First-principles data

According to hybrid DFT (HSE06), Cl1 H1 Pa1 [R-3m] has a theoretical band gap Eg of 0.00 eV.
At the hybrid DFT (HSE06) level, rock-salt AgF shows a theoretical band gap Eg of 1.36 eV. In the lab, it shows a band gap of 2.8 eV (rocksalt, indirect).